Calculations on the AlPd2La2(201) surface [No. 15] with DFT-r2SCAN yield a surface formation energy of 1.04 J/m2.
Calculations on the (010) face of hafnium pentatelluride (HfTe5) [No. 63] with r²SCAN+D4 yield a surface formation energy of 0.11 J/m2.
With r²SCAN+rVV10, we obtain for the (110) surface of PbSn [F-43m] a surface formation energy of 0.59 J/m2.
Calculations on the (111) surface of Y2Mo3O12 [Pba2] with DFT-r2SCAN yield a surface formation energy of 0.55 J/m2.
With r²SCAN+rVV10, we obtain for the (001) surface of NbS2ICl [P-1] a surface formation energy of 0.13 J/m2.
With DFT-r2SCAN, we obtain for the Ga24InNb7(100) surface [No. 123] a surface formation energy of 1.12 J/m2.
Calculations on the Cd2Mg2TeSe3(210) surface [No. 5] with DFT-r2SCAN yield a surface formation energy of 0.41 J/m2.
With r²SCAN+rVV10, we obtain for the (103) surface of Bi2O2Se [I4/mmm] a surface formation energy of 0.68 J/m2.
Calculations on the Sb4CO16P3(111) surface [No. 8] with r²SCAN+rVV10 (remark: perhaps lowered by a distortion) yield a surface formation energy of 0.36 J/m2.
Calculations on the C40 vanadium disilicide(0001) surface with DFT-r2SCAN yield a surface formation energy of 2.08 J/m2.
Calculations on the pyrite-type platinum dibismuthide(111) surface [No. 205] with DFT-r2SCAN yield a surface formation energy of 0.71 J/m2.
Calculations on the (001) surface of BaZnAs2O7 [P21/c] with DFT-r2SCAN yield a surface formation energy of 0.71 J/m2.
With DFT-r2SCAN, we obtain for the IrSc3O6(21-31) surface [No. 148] (remark: may be polar) a surface formation energy of 1.58 J/m2.
Calculations on the (010) surface of ScAlN2 [Pna21] with DFT-r2SCAN yield a surface formation energy of 1.90 J/m2.
With r²SCAN+rVV10, we obtain for the Cu2BaS2(111) surface [No. 62] a surface formation energy of 0.80 J/m2.
With DFT-r2SCAN, we obtain for the (111) face of lutetium pyrogermanate (Lu2Ge2O7) [No. 12] a surface formation energy of 1.25 J/m2.